With r2SCAN+rVV10, we obtain for the (101) surface plane of tetragonal BaO3 (barium oxide) [P-421m] an ionization potential of 3.91 eV.
With r2SCAN+D4, we obtain for the (0001) surface plane of rhombohedral MoTe2 (molybdenum telluride) [R32] an ionization potential of 5.04 eV. In experiments on MoTe2 (P63/mmc), the ionisation energy is 4.9 eV ((0001) face, photoemission).
With r2SCAN+U, we obtain for the (11-20) surface plane of rhombohedral Na2CrO4 (sodium chromium oxide) [R-3] (spin-unpolarized) an ionization potential of 6.86 eV.
With r2SCAN+rVV10, we obtain for the (010) surface plane of monoclinic AgCdGaTe3 (silver cadmium gallium telluride) [Cm] an ionization potential of 5.33 eV.
With r²SCAN, we obtain for the (001) surface of InAsO3 [Pnma] an ionization potential of 6.30 eV.
Calculations on the (100) surface plane of tetragonal Mg2PN3 [P42/mnm] with r²SCAN yield an ionization potential of 4.91 eV.
With r²SCAN, we obtain for the (0001) surface plane of trigonal Mg3Si2Te6 [P-31c] an ionization potential of 4.91 eV.
Calculations on the (10-1) surface plane of monoclinic LaCuO2 (lanthanum copper oxide) [P21/m] with r2SCAN+U+rVV10 yield an ionization potential of 4.11 eV.
With r²SCAN, we obtain for the (112) surface of Sr2YNbO6 [P21/c] an ionization potential of 5.80 eV.
With r²SCAN, we obtain for the (110) surface plane of monoclinic Zn10InGa3O16 (zinc indium gallium oxide) [P2/m] an ionization potential of 5.84 eV.
With r²SCAN, we obtain for the (130) surface plane of orthorhombic CuTbBaSeS2 [Cmcm] (remark: 4f levels left out) an ionization potential of 4.06 eV.
Calculations on the (10-11) surface plane of rhombohedral CsTe2O6 [R-3m] with r²SCAN yield an ionization potential of 5.19 eV.
With r2SCAN+rVV10, we obtain for the (110) surface plane of orthorhombic CdBe3Se4 (cadmium beryllium selenide) [Pmn21] an ionization potential of 6.31 eV.
With r²SCAN, we obtain for the (100) surface plane of orthorhombic Zr3N4 (zirconium nitride) [Pnma] an ionization potential of 4.71 eV.
With r²SCAN, we obtain for the (101) surface plane of monoclinic Si5O2N2 [P21] an ionization potential of 5.42 eV.
Calculations on the (100) surface plane of orthorhombic BaTb2S4 (barium terbium sulfide) [Pnma] with r²SCAN (remark: 4f levels left out) yield an ionization potential of 4.77 eV.
Calculations on the (010) surface plane of monoclinic ZnGa5HfN7 (zinc gallium hafnium nitride) [Cm] with r²SCAN yield an ionization potential of 4.34 eV.
Calculations on the (111) surface plane of tetragonal CaAg2V4O12 (calcium silver vanadium oxide) [P4/nbm] with r²SCAN yield an ionization potential of 6.83 eV.
Calculations on the (011) surface plane of monoclinic HfB2O5 [P21/c] with r²SCAN yield an ionization potential of 7.33 eV.
With r²SCAN, we obtain for the (110) surface of chalcopyrite CuGaSe2 [I-42d] an ionization potential of 5.28 eV.
Calculations on the (112) surface plane of monoclinic La2CrRuO6 (lanthanum chromium ruthenium oxide) [P21/c] with r²SCAN yield an ionization potential of 4.33 eV.
With r²SCAN, we obtain for the (010) surface plane of orthorhombic Ba4Cu3O8 [Cmcm] an ionization potential of 3.97 eV.
Calculations on the (11-2) surface plane of double perovskite MoCaSr2O6 with r²SCAN yield an ionization potential of 5.45 eV.
Calculations on the (100) surface plane of orthorhombic ZnMg3N2F2 [Imm2] with r2SCAN+rVV10 yield an ionization potential of 4.38 eV.